First-principles data

With r2SCAN, we obtain for Pd4Ti2ZrP4 (Pm) a free-carrier plasma frequency of 0.99 eV, a r.m.s. Fermi speed of 1.94 ×10⁵ m/s, a ρλ of 109 ×10⁻¹⁶ Ω m², a minimum plasma frequency of 0.79 eV, a maximum plasma frequency of 1.24 eV and a ρ × λ (best axis) of 80.1 ×10⁻¹⁶ Ω m².

Calculations on AlCu2GeS4 (I-42m) with r2SCAN yield a free-carrier plasma frequency of 2.35 eV, a r.m.s. Fermi speed of 3.57 ×10⁵ m/s, a ρλ of 33.1 ×10⁻¹⁶ Ω m², a minimum plasma frequency of 0.91 eV, a maximum plasma frequency of 2.80 eV and a ρ × λ (best axis) of 23.9 ×10⁻¹⁶ Ω m².

Calculations on Pt4PdBa2Ge3 (P-4m2) with r2SCAN yield a free-carrier plasma frequency of 3.94 eV, a r.m.s. Fermi speed of 4.91 ×10⁵ m/s, a ρλ of 16.2 ×10⁻¹⁶ Ω m², a minimum plasma frequency of 2.26 eV, a maximum plasma frequency of 4.55 eV and a ρ × λ (best axis) of 12.4 ×10⁻¹⁶ Ω m².

With r2SCAN, we obtain for ordered Hf2.5Ti0.5Ru2 (P4/mmm) a free-carrier plasma frequency of 3.10 eV, a r.m.s. Fermi speed of 3.59 ×10⁵ m/s, a ρλ of 21.8 ×10⁻¹⁶ Ω m², a minimum plasma frequency of 2.54 eV, a maximum plasma frequency of 3.35 eV and a ρ × λ (best axis) of 18.5 ×10⁻¹⁶ Ω m².

Calculations on Sr2Zn15Al2 (R-3m) with r2SCAN yield a free-carrier plasma frequency of 4.21 eV, a r.m.s. Fermi speed of 7.50 ×10⁵ m/s, a ρλ of 22.0 ×10⁻¹⁶ Ω m², a minimum plasma frequency of 4.15 eV, a maximum plasma frequency of 4.32 eV and a ρ × λ (best axis) of 20.6 ×10⁻¹⁶ Ω m².

With r2SCAN, we obtain for GaV3Nb2 (R-3m) a free-carrier plasma frequency of 3.83 eV, a r.m.s. Fermi speed of 2.95 ×10⁵ m/s, a ρλ of 10.5 ×10⁻¹⁶ Ω m², a minimum plasma frequency of 3.82 eV, a maximum plasma frequency of 3.84 eV and a ρ × λ (best axis) of 10.1 ×10⁻¹⁶ Ω m².

Calculations on SrSnGe (P3m1) with r2SCAN yield a free-carrier plasma frequency of 0.94 eV, a r.m.s. Fermi speed of 4.03 ×10⁵ m/s, a ρλ of 248 ×10⁻¹⁶ Ω m², a minimum plasma frequency of 0.73 eV, a maximum plasma frequency of 1.03 eV and a ρ × λ (best axis) of 212 ×10⁻¹⁶ Ω m².

With r2SCAN, we obtain for Au5Ag5Cu2 (C2/m) a free-carrier plasma frequency of 7.26 eV, a r.m.s. Fermi speed of 11.3 ×10⁵ m/s, a ρλ of 11.0 ×10⁻¹⁶ Ω m², a minimum plasma frequency of 6.93 eV, a maximum plasma frequency of 7.65 eV and a ρ × λ (best axis) of 10.1 ×10⁻¹⁶ Ω m².

With r2SCAN, we obtain for Mn2FeNi (I-4m2) a free-carrier plasma frequency of 4.37 eV, a r.m.s. Fermi speed of 3.94 ×10⁵ m/s, a ρλ of 11.1 ×10⁻¹⁶ Ω m², a minimum plasma frequency of 4.06 eV, a maximum plasma frequency of 4.93 eV and a ρ × λ (best axis) of 8.81 ×10⁻¹⁶ Ω m².

With r2SCAN, we obtain for μ-Fe7Nb6 (R-3m) a free-carrier plasma frequency of 2.35 eV, a r.m.s. Fermi speed of 1.96 ×10⁵ m/s, a ρλ of 19.0 ×10⁻¹⁶ Ω m², a minimum plasma frequency of 1.48 eV, a maximum plasma frequency of 2.68 eV and a ρ × λ (best axis) of 14.8 ×10⁻¹⁶ Ω m².

Calculations on AlLa2Se (Cmcm) with r2SCAN+rVV10 yield a free-carrier plasma frequency of 2.51 eV, a r.m.s. Fermi speed of 3.55 ×10⁵ m/s, a ρλ of 29.7 ×10⁻¹⁶ Ω m², a minimum plasma frequency of 1.83 eV, a maximum plasma frequency of 3.27 eV and a ρ × λ (best axis) of 18.6 ×10⁻¹⁶ Ω m².

With r2SCAN, we obtain for ordered MgGa1.5Al1.5 (Pmmm) a free-carrier plasma frequency of 9.38 eV, a r.m.s. Fermi speed of 13.2 ×10⁵ m/s, a ρλ of 7.68 ×10⁻¹⁶ Ω m², a minimum plasma frequency of 9.30 eV, a maximum plasma frequency of 9.51 eV and a ρ × λ (best axis) of 7.60 ×10⁻¹⁶ Ω m².

Calculations on NbCe6O12 (R-3) with r2SCAN+U yield a free-carrier plasma frequency of 0.21 eV, a r.m.s. Fermi speed of 0.14 ×10⁵ m/s, a ρλ of 166 ×10⁻¹⁶ Ω m², a minimum plasma frequency of 0.20 eV, a maximum plasma frequency of 0.21 eV and a ρ × λ (best axis) of 158 ×10⁻¹⁶ Ω m².

With r2SCAN, we obtain for Al2DySi2 (P-3m1) a free-carrier plasma frequency of 4.83 eV, a r.m.s. Fermi speed of 7.79 ×10⁵ m/s, a ρλ of 17.5 ×10⁻¹⁶ Ω m², a minimum plasma frequency of 1.71 eV, a maximum plasma frequency of 5.80 eV and a ρ × λ (best axis) of 12.4 ×10⁻¹⁶ Ω m².

With r2SCAN+rVV10, we obtain for BiRhY2 (P21/m) a free-carrier plasma frequency of 1.98 eV, a r.m.s. Fermi speed of 4.37 ×10⁵ m/s, a ρλ of 58.5 ×10⁻¹⁶ Ω m², a minimum plasma frequency of 1.15 eV, a maximum plasma frequency of 2.51 eV and a ρ × λ (best axis) of 39.7 ×10⁻¹⁶ Ω m².

With r2SCAN, we obtain for Al3GdC3 (P63/mmc) a free-carrier plasma frequency of 0.84 eV, a r.m.s. Fermi speed of 3.98 ×10⁵ m/s, a ρλ of 292 ×10⁻¹⁶ Ω m², a minimum plasma frequency of 0.81 eV, a maximum plasma frequency of 0.89 eV and a ρ × λ (best axis) of 266 ×10⁻¹⁶ Ω m².

With r2SCAN+rVV10, we obtain for ZrScLa2Sb4 (P2/m) a free-carrier plasma frequency of 3.27 eV, a r.m.s. Fermi speed of 6.32 ×10⁵ m/s, a ρλ of 29.4 ×10⁻¹⁶ Ω m², a minimum plasma frequency of 3.16 eV, a maximum plasma frequency of 3.35 eV and a ρ × λ (best axis) of 28.6 ×10⁻¹⁶ Ω m².

With r2SCAN, we obtain for GaPdSr (Pbcm) a free-carrier plasma frequency of 3.32 eV, a r.m.s. Fermi speed of 5.18 ×10⁵ m/s, a ρλ of 26.0 ×10⁻¹⁶ Ω m², a minimum plasma frequency of 1.64 eV, a maximum plasma frequency of 4.43 eV and a ρ × λ (best axis) of 16.7 ×10⁻¹⁶ Ω m².

Calculations on D022 HfGa3 (I4/mmm) with r2SCAN yield a free-carrier plasma frequency of 5.52 eV, a r.m.s. Fermi speed of 9.05 ×10⁵ m/s, a ρλ of 15.1 ×10⁻¹⁶ Ω m², a minimum plasma frequency of 5.12 eV, a maximum plasma frequency of 5.71 eV and a ρ × λ (best axis) of 14.6 ×10⁻¹⁶ Ω m².

Calculations on A-site-ordered perovskite Cr4Cu3CeO12 with r2SCAN+U yield a free-carrier plasma frequency of 0.46 eV, a r.m.s. Fermi speed of 0.98 ×10⁵ m/s, a ρλ of 247 ×10⁻¹⁶ Ω m² and a current spin polarization of 89 %.

With r2SCAN, we obtain for B2 W0.5Mo0.5 a free-carrier plasma frequency of 7.28 eV, a r.m.s. Fermi speed of 7.96 ×10⁵ m/s and a ρλ of 7.69 ×10⁻¹⁶ Ω m².

With r2SCAN, we obtain for Pd9Ti5P7 (Amm2) a free-carrier plasma frequency of 1.36 eV, a r.m.s. Fermi speed of 1.56 ×10⁵ m/s, a ρλ of 48.1 ×10⁻¹⁶ Ω m², a minimum plasma frequency of 0.93 eV, a maximum plasma frequency of 1.56 eV and a ρ × λ (best axis) of 38.7 ×10⁻¹⁶ Ω m².

With r2SCAN, we obtain for Ba2CaMg3Sn4 (P-4m2) a free-carrier plasma frequency of 3.65 eV, a r.m.s. Fermi speed of 6.88 ×10⁵ m/s, a ρλ of 33.4 ×10⁻¹⁶ Ω m², a minimum plasma frequency of 0.47 eV, a maximum plasma frequency of 4.46 eV and a ρ × λ (best axis) of 22.7 ×10⁻¹⁶ Ω m².

Calculations on LaCuSi3 (I4mm) with r2SCAN yield a free-carrier plasma frequency of 5.57 eV, a r.m.s. Fermi speed of 7.36 ×10⁵ m/s, a ρλ of 13.1 ×10⁻¹⁶ Ω m², a minimum plasma frequency of 3.44 eV, a maximum plasma frequency of 6.38 eV and a ρ × λ (best axis) of 10.4 ×10⁻¹⁶ Ω m².